Calculated properties

Calculations on WOCl4 adsorbed on a full inhibitor layer of butanethiol (bound by BuSH → C4H9S* + ½ H2; 6.1 per nm²) on W(110) (clean surface) (1.48 nm² cell) with r²SCAN+rVV10 (remark: the adsorbed precursor is ionized, so this holds only at about one per cell) yield a shortest O–H distance between the molecule and an inhibitor (O in the molecule, H in the inhibitor) of 2.37 Å, a height of the precursor W atom above the topmost heavy atom of the undisturbed layer of 2.2 Å and a net QTAIM (Bader) charge of the adsorbed species of -0.65 e. Calculations on tricarbonyl(trimethylenemethane)ruthenium adsorbed on a full inhibitor layer of 1-octanethiol (bound by OctSH → C8H17S* + ½ H2; 5.6 per nm²) on bare TiN(100) (1.78 nm² cell) with r²SCAN+rVV10 yield a shortest O–H distance between the molecule and an inhibitor (O in the molecule, H in the inhibitor) of 2.58 Å, a height of the precursor Ru atom above the topmost heavy atom of the undisturbed layer of 3.8 Å and a net QTAIM (Bader) charge of the adsorbed species of -0.01 e. Calculations on MoO2Cl2 adsorbed on a full inhibitor layer of (dimethylamino)dimethyl(octyl)silane (bound by SiMe2(nOct)(NMe2) + H* → SiC10H23* + C2H7N; 2.8 per nm²) on amorphous SiO₂ surface with an OH density of 4.1 nm⁻² (1.45 nm² cell) with r²SCAN+rVV10 (remark: one patch of a glass that a learned potential made; the slab has a lower form) yield a shortest O–H distance between the molecule and an inhibitor (O in the molecule, H in the inhibitor) of 2.52 Å, a height of the precursor Mo atom above the topmost heavy atom of the undisturbed layer of -3.8 Å and a net QTAIM (Bader) charge of the adsorbed species of -0.02 e. With r²SCAN+rVV10, we obtain for tricarbonyl(trimethylenemethane)ruthenium adsorbed on a full inhibitor layer of butyl(dimethylamino)dimethylsilane (bound by SiMe2(nBu)(NMe2) → SiC8H20N* + ½ H2; 1.9 per nm²) on Ru(0001) (clean surface) (1.57 nm² cell) (remark: it binds more strongly between the inhibitors) a shortest O–H distance between the molecule and an inhibitor (O in the molecule, H in the inhibitor) of 2.53 Å, a height of the precursor Ru atom above the topmost heavy atom of the undisturbed layer of 0.0 Å and a net QTAIM (Bader) charge of the adsorbed species of -0.03 e.